We ran ωB97M-V//ωB97X-D3(BJ) on the gas-phase dissociation Sb(NEtMe)2(OH)⁻ → Sb(NEtMe)2 + OH⁻ (remark: not checked against measurements; the ion is at best metastable) and found that its fragmentation energy at 0 K is 1.87 eV. We ran ωB97M-V//ωB97X-D3(BJ) on the gas-phase dissociation Cr(CO)5(CNMe)⁻ (in loosely held pieces) → Cr(CO)5 + CNMe⁻ (as loosely held pieces) (CNMe: methyl isocyanide) (remark: not checked against measurements) and found that its fragmentation energy at 0 K is 2.47 eV.